Compound  Theory  Remark  Excess energy of Ga on a substitutional site over the most favorable Ga configuration there [eV]  Substitutional gallium–ruthenium vacancy pair energy relative to the most stable gallium state there [eV]
lattice diffusion of Ga in Ru  DFT (r2SCAN)  this method missed its lab check  0.00  2.50